First-principles data

The intrinsic stacking fault (ISF) on (111) in BN (No. 216) (p = 2×10²⁰ cm⁻³) was studied in LDA on r2SCAN geometries (remark: not checked against measurements), where its fault energy per unit area equals 189 mJ/m².
The intrinsic stacking fault (ISF) on (111) in ZnTe (No. 216) was studied in r2SCAN, where its fault energy per unit area equals 22.8 mJ/m² and its unrelaxed fault energy equals 23.5 mJ/m².